Calculated properties

With r2SCAN, we obtain for the In_Ga-Ga_i associate in GaN (lowest-energy configuration for each charge state) (remark: not checked against measurements) a relaxation volume (charge +3, Fermi level at the valence band top) of 23.3 Å³, a relaxation volume (charge +3, Fermi level at the conduction band bottom) of 40.4 Å³, a slope of the formation energy with tensile biaxial strain in the (001) plane (charge +3, Fermi level at the valence band top) of -537 meV/%, a slope of the formation energy with tensile strain under uniaxial stress along [100] (charge +3, Fermi level at the valence band top, minimum over orientations) of -196 meV/% and a slope of the formation energy with tensile strain under uniaxial stress along [100] (charge +3, Fermi level at the valence band top, maximum over orientations) of -174 meV/%.
Calculations on the Y_Hf-V_O associate in HfZrO4 (Pc, #7) (chemically ordered alloy, most stable configuration at every charge state) with HSE06 (remark: not checked against measurements) yield a relaxation volume (charge +1, Fermi level at the valence band top) of 5.4 Å³, a relaxation volume (charge +1, Fermi level at the conduction band bottom) of 7.1 Å³, a slope of the formation energy with tensile biaxial strain in the (001) plane (charge +1, Fermi level at the valence band top) of -54 meV/% and a slope of the formation energy with tensile strain under uniaxial stress along [100] (charge +1, Fermi level at the valence band top) of -32 meV/%.
Calculations on Zn_Al in rhombohedral LaAlO3 (R-3c, #167) (lowest-energy configuration for each charge state) with r2SCAN (remark: rough, as the host's stress is far from linear; not checked against measurements) yield a relaxation volume (charge -1, Fermi level at the valence band top) of 9.3 Å³, a relaxation volume (charge -1, Fermi level at the conduction band bottom) of 10.2 Å³, a slope of the formation energy with tensile biaxial strain in the (001) plane (charge -1, Fermi level at the valence band top) of -196 meV/% and a slope of the formation energy with tensile strain under uniaxial stress along [100] (charge -1, Fermi level at the valence band top) of -44 meV/%.
Calculations on the In_Si-Fe_i associate in Si (lowest-energy configuration for each charge state) with HSE06 yield a relaxation volume (charge +1, Fermi level at the valence band top) of 18.4 Å³, a relaxation volume (charge +1, Fermi level at the conduction band bottom) of 15.5 Å³, a slope of the formation energy with tensile biaxial strain in the (001) plane (charge +1, Fermi level at the valence band top, minimum over orientations) of -154 meV/%, a slope of the formation energy with tensile biaxial strain in the (001) plane (charge +1, Fermi level at the valence band top, maximum over orientations) of -116 meV/%, a slope of the formation energy with tensile strain under uniaxial stress along [110] (charge +1, Fermi level at the valence band top, minimum over orientations) of -80 meV/% and a slope of the formation energy with tensile strain under uniaxial stress along [110] (charge +1, Fermi level at the valence band top, maximum over orientations) of -29 meV/%.
With DD-r2SCAN, we obtain for the La_Zr-Si_Zr associate in m-ZrO2 (lowest-energy configuration for each charge state) (remark: not checked against measurements) a relaxation volume (charge -1, Fermi level at the valence band top) of 14.4 Å³, a relaxation volume (charge -1, Fermi level at the conduction band bottom) of 14.1 Å³, a slope of the formation energy with tensile biaxial strain in the (001) plane (charge -1, Fermi level at the valence band top) of -148 meV/% and a slope of the formation energy with tensile strain under uniaxial stress along [100] (charge -1, Fermi level at the valence band top) of -176 meV/%.
Calculations on the Mg_C-Si_C associate in cubic C (Fd-3m, #227) (lowest-energy configuration for each charge state) with r2SCAN yield a relaxation volume (charge +1, Fermi level at the valence band top) of 16.0 Å³, a relaxation volume (charge +1, Fermi level at the conduction band bottom) of 16.8 Å³, a slope of the formation energy with tensile biaxial strain in the (001) plane (charge +1, Fermi level at the valence band top, minimum over orientations) of -854 meV/%, a slope of the formation energy with tensile biaxial strain in the (001) plane (charge +1, Fermi level at the valence band top, maximum over orientations) of -777 meV/%, a slope of the formation energy with tensile strain under uniaxial stress along [110] (charge +1, Fermi level at the valence band top, minimum over orientations) of -577 meV/% and a slope of the formation energy with tensile strain under uniaxial stress along [110] (charge +1, Fermi level at the valence band top, maximum over orientations) of -229 meV/%.
Calculations on the V_Zn-V_Zn associate in ZnTe (lowest-energy configuration for each charge state) with HSE06 (remark: the pair may not be bound; an unsure charge correction; not checked against measurements) yield a relaxation volume (charge -4, Fermi level at the valence band top) of -25.4 Å³ and a relaxation volume (charge -4, Fermi level at the conduction band bottom) of -95.5 Å³.
Calculations on the Mg_B-Mg_B associate in cubic BN (lowest-energy configuration for each charge state) with DD-r2SCAN (remark: not checked against measurements) yield a relaxation volume (charge 0) of 19.8 Å³, a slope of the formation energy with tensile biaxial strain in the (001) plane (charge 0, minimum over orientations) of -838 meV/%, a slope of the formation energy with tensile biaxial strain in the (001) plane (charge 0, maximum over orientations) of -712 meV/%, a slope of the formation energy with tensile strain under uniaxial stress along [110] (charge 0, minimum over orientations) of -447 meV/% and a slope of the formation energy with tensile strain under uniaxial stress along [110] (charge 0, maximum over orientations) of -271 meV/%.